AgAlTe2 (space group I-42d) / HSE06 hybrid DFT / HSE06 minimum same-k energy spacing from the lowest conduction band to the next near the conduction band minimum (up to 5 eV): 0.46 eV
AgZn$_2$GaSe$_4$ (space group I$\bar{4}$2m, #121) / HSE06 hybrid DFT / HSE06 minimum same-k energy spacing from the lowest conduction band to the next near the conduction band minimum (up to 5 eV): 1.72 eV